hybrid DFT (HSE06) run on 4H-SiC (P6_3mc, hexagonal), substitutional vanadium impurity at the Si site paired with a substitutional Cl impurity at the C site, 4H polytype, charge +3, spin 1/2, on the quasi-cubic site of C and the quasi-cubic site of Si, about Cs symmetry, nucleus: Si with 4 C at 1.85 to 1.94 Å and 1 V at 2.62 Å, 2.62 Å from the atom with the most spin, mean of 2 alike (remark: the isotropic part lacks core polarization) finished: ²⁹Si Fermi contact term = -25.6 MHz, anisotropic HF interaction constant b for ²⁹Si (defined by A∥ = a + 2b) = -1.03 MHz
DD-RSH-CAM run on YAG (Al5Y3O12) (Ia-3d, cubic), substitutional Fe impurity at the Y site (Fe_Y) (remark: this method missed its lab check on levels) finished: zero-phonon energy for hole capture at a centre of charge -1 = 4.52 eV, Franck–Condon relaxation energy on hole trapping by the -1 charge state = 1.37 eV, mean phonon energy E_ph for capture of a hole by the -1 charge state = 63 meV, lower limit on the Huang–Rhys factor for hole capture by a center of charge -1 = 21.6, classical barrier height E_b for nonradiative h⁺ capture at q = -1 = 1.83 eV, peak photon energy emitted if hole capture by the -1 charge state is radiative = 3.16 eV
transition-state theory on r²SCAN+rVV10 run on fluorosilicate glass (SiOF) with 7% F (modelled as Si36F8O68), reaction Si-O + HBr → Si-Br + H-O of one molecule with one Si-O bond, at one 1.59 Å bond picked as typical, with the attacked Si bonded to 1 F and 3 O, and the leaving O to 2 Si at an angle of 153° to the bond (remark: not checked against measurements; the glass is a bond-switching model; may be several orders of magnitude too high; the attacked bond doesn't fully break; no tunnelling or back reaction) finished: log10(k/s⁻¹) at 25 °C, with the molecule already next to the bond = -21.3, decadic logarithm of the rate in s⁻¹, normalised per bond, with the dissolved molecules in equilibrium with 1 bar of gas at 25 °C = -25.0
DFT (PBEsol) run on α-cristobalite SiO2(101) with 4.9 single silanols per nm², band of the Si-O stretch of OH bonded to Ru and Si (mixed with the bend of CH bonded to two C and Ru; one mode per cell) at the reacting site before the step O-Ru(C5H5)* + H2O + H2O → O-Ru(OH)* + CpH + H2O (earlier: RuCp2 binds at O-H and loses Cp as CpH), 1.6 nm² cell finished: bond length averaged over the stretching bonds = 1.671 Å
a collision-limit estimate on CCSD(T)//PBE0-D3(BJ) with Lindemann falloff run on the gas-phase reaction RhI3 → RhI2 + I (remark: not checked against measurements; a large T1 diagnostic; the program warned about an electronic state; a ground state's spin is unsure; the products need a change of spin) finished: upper bound on the rate constant as log10(k/s⁻¹), 300 °C, 100 Pa N2 = -4.5
HSE06 on r²SCAN geometries run on amorphous In-Ga-Zn-O (In:Ga:Zn = 1:1:4), H atom (neighbours Ga at 1.65 Å (which has 3 O), Zn at 1.81 Å (3 O); nearest O at 2.81 and 2.81 Å) at an O vacancy holding one H (charge +1; as H on metal; the missing O was bonded to 1 Ga and 2 Zn; nearest metals Ga at 1.8 Å, Zn at 2.1 Å, Zn at 2.8 Å, Zn at 3.2 Å and Zn at 3.3 Å) (remark: such values missed their lab check, which had only other elements; a learned potential made the glass) finished: quadrupolar coupling C_Q(²H) = 0.067 MHz, quadrupolar asymmetry parameter η_Q = 0.31
LAK with a full core hole on r²SCAN geometries run on amorphous In-Ga-Zn-O (In:Ga:Zn = 1:4:1), O atom (neighbours Ga at 1.95 Å (which has 5 O), Ga at 1.99 Å (5 O), Ga at 2.01 Å (5 O), Ga at 2.08 Å (6 O)), melt-quench model no. 2, without defects, 1 eV smearing, energy calibration from the experimental ZnO peak position (remark: not checked against measurements; a learned potential made the glass) finished: O K-edge absorption cross section at the 1st of 2 peaks = 1.64 Mb, O K-edge absorption cross section at the 2nd of 2 peaks = 0.80 Mb
PBEsol ΔSCF on r²SCAN+rVV10 geometries run on Ir(111) with one fcc-bound O atom per four top-layer Ir atoms (2×2 periodicity), Si atom (in C4H11NSi; bonded to H and N, and to O and Ir of the surface) of reacted SiH3(NEt2) (split into C4H11NSi (on Ir and O), OH (with O from the slab, with no bond to the surface) and H (on Ir)), coverage 0.98 × 10¹⁴ cm⁻² (remark: not checked against measurements; other products may be lower) finished: core-level Si 2p3/2 binding-energy shift (relative to Si bonded to 3 H and N in gaseous SiH3(NEt2), after adding the adsorbate-free surface's work function) = -0.60 eV
ωB97M-V/SMD//B3LYP-D4 run on second intermediate in the aqueous cleavage of the Si-Si bond of SiF3-SiF3 (a cluster model of silicon) by OH⁻, 3 further explicit waters, etchant at 1 mol/L, associative path; at this point: with the bond broken and a new group on the center finished: IAO-derived charge of the silicon center = 2.11 e, net atomic charge of the leaving Si from IAO population analysis = 0.95 e, Wiberg bond index (WBI) for the new Si-O bond = 0.86
transition-state theory on r²SCAN+rVV10 with RPBE's prefactor run on single Mo adatom at a B step (with a triangular microfacet) of fcc Co(111) (remark: this method missed its lab check on barriers; the adatom is metastable, as it's lower once it enters or rearranges the surface; functionals disagree on its spin) finished: rate constant k(25 °C) per path for hops along the step's lower edge = 9.2e+09 s⁻¹, rate constant k(100 °C) per path for hops along the step's lower edge = 2.4e+10 s⁻¹
HSE06 ΔSCF run on 4H-SiC(1-100) with an overlayer of SiO2, O atom (bonded to 1 C at 1.45 Å and 1 Si at 1.64 Å with an angle of 124°; 3.1 Å from the defect's centre; 1.1 Å into the amorphous SiO2 from the interface) at interstitial H (charge 0; spin moment 1 μB; 0.1 Å into the 4H-SiC from the interface) in a stack (remark: atoms' shifts narrowly missed their lab check; one small model of the interface; the mean of any spin-split line) finished: O 1s core-level shift relative to the same atom in the defect-free structure = 0.09 eV
DFT (r2SCAN) run on amorphous In-Ga-Zn oxide (In:Ga:Zn = 2:3:1), O atom (bonded to 1 In, 1 Ga and 1 Zn; 3.70 Å from the defect) at interstitial H (charge -1; as a hydroxyl; nearest metals Ga at 2.3 Å, Zn at 2.5 Å, Zn at 2.8 Å, Ga at 2.9 Å and In at 2.9 Å) (remark: not checked against measurements; a learned potential made the glass; it may ionize in a larger cell; metals trap two of the electrons, and in HSE06 such forms are almost never as stable as charge +1; without the cell's charged background, about 0.2 eV higher per unit of positive charge; with the core hole its sign may differ) finished: initial-state contribution to the O 1s binding energy shift from the average over O atoms in the defect-free film = -0.61 eV, initial-state ΔBE(O 1s) vs. the same atom without the defect = -0.35 eV